Calculated properties

When the reaction Ti(N(CH3)2)2Cl2* → Ti(N(CH3)2)Cl2* + N(CH3)2* on Al-terminated Al3Ti(110) precovered with 2.9 CH3CH(CH2)CH3 per nm² (A = 1.4 nm²) is calculated with rev-vdW-DF2 (remark: the layer rearranges into a higher form than its reference, and a lower one may exist; the search may have missed a lower arrangement of the layer), the dTS(Ti-N), breaking bond is 3.27 Å, the imaginary frequency of the transition state (magnitude, rigid slab) is 120 cm-1 and the ΔZPE‡ (forward) is -0.05 eV.
When the reaction Ti(N(CH3)2)3(Cp)* + H* → Ti(N(CH3)2)2(Cp)* + HN(CH3)2* on Si-terminated C54-TiSi2(111) precovered with 13.2 H per nm² (A = 1.82 nm²) is calculated with rev-vdW-DF2 (remark: the layer has a lower arrangement that the search missed; the barrier may be too high, as the path starts above the reactants' lowest state; the surface itself rearranges; the layer rearranges into a higher form than its reference, and a lower one may exist; the search may have missed a lower arrangement of the layer; may include a further rebuilding of the surface; the barrier may be too low, as DFT didn't follow the whole path; a lower path may have been missed; DFT didn't follow the whole path), the dTS(Ti-N), breaking bond is 2.11 Å, the N···H distance in the TS geometry (bond making) is 1.60 Å, the imaginary frequency of the transition state (magnitude, rigid slab) is 871 cm-1, the net Bader charge of the adsorbate at the transition state is 0.04 e and the ΔZPE‡ (forward) is 0.01 eV.